Calculated properties

monoclinic CaN2 (space group No. 15) / r²SCAN / mean Bader basin volume (Ca): 11.9 Å³ / mean Bader basin volume (N): 13.4 Å³
KFe(HSO4)(SO4)·2H2O (space group P1) / r2SCAN+U / energy above hull: 2 meV/atom / density: 2.57 g/cm³
tetragonal Sr2GaTaO6 (space group No. 87) / r²SCAN / electron density of states mass: 3.2 m_e / effective density of conduction states at 300 K: 1.5e+20 per cm³ / distance to the next conduction band: 0.00 eV / hole mass: 1.9 m_e / hole density of states mass: 6.5 m_e / effective density of valence states at 300 K: 4.1e+20 per cm³
monoclinic CaIn2UTe4 (space group No. 10) / r2SCAN+rVV10 / net moment: 0.28 μB/atom
monoclinic Sn5Te7 (space group No. 12) / r2SCAN+rVV10 / elastic constant (C44): 10.4 GPa / elastic constant (C55): 13.6 GPa / elastic constant (C66): 20.2 GPa / elastic constant (C15): -1.2 GPa / elastic constant (C25): 2.1 GPa / elastic constant (C35): -0.7 GPa
CeYC2Br2 (space group Cm) / HSE06 / sizes of the largest moments within atomic spheres (Ce): 0.94 μB
monoclinic Sr2ZnRhO6 (space group No. 14) / r²SCAN / mean spins with what they induce (Rh): 2.9 μB
monoclinic RbTiCl4 (space group No. 15) / r2SCAN+U+rVV10 shifted to the HSE06 gap / refractive index at long wavelengths: 1.72 / electronic permittivity: 2.95 / refractive index at 589 nm: 1.76 / birefringence at long wavelengths: 0.062 / birefringence at 589 nm: 0.075 / onset of direct absorption at 1 per μm: 2.99 eV
monoclinic C11H15NO2 (space group No. 4) / r2SCAN+SOC / valence spin splitting: 0.00 meV / conduction spin splitting: 0.00 meV
orthorhombic Sr3Al11 (space group No. 71) / r²SCAN / states at the Fermi level: 0.38 per eV per atom
rhombohedral Ca3Y3AgTe8 (space group No. 166) / r2SCAN+rVV10 / energy above hull: 98 meV/atom / cohesive energy: 4.38 eV/atom / density: 5.24 g/cm³ / formation energy with spin-orbit coupling: -1.515 eV/atom
orthorhombic Ba2BiMnTe5 (space group No. 36) / r2SCAN+rVV10 / site moments (Mn): 4.10 μB
tetragonal MgRh2Al (space group No. 123) / r²SCAN / absorption of a small sphere in water (400 to 700 nm): 21 μm²/μm³ / absorption of a small sphere in water (700 to 1350 nm): 7.1 μm²/μm³
orthorhombic NpPd2Au3 (space group No. 44) / r²SCAN / energy of formation: -0.56 eV/atom
orthorhombic Ca3InP3 (space group No. 62) / r²SCAN / mean Bader charge (Ca): 1.44 e / mean Bader charge (In): 0.74 e / mean Bader charge (P): -1.69 e
double perovskite Sr2YRuO6 / r2SCAN+SOC / magnetic anisotropy constant: 0.12 MJ/m³ / magnetic anisotropy energy: 0.098 meV per magnetic atom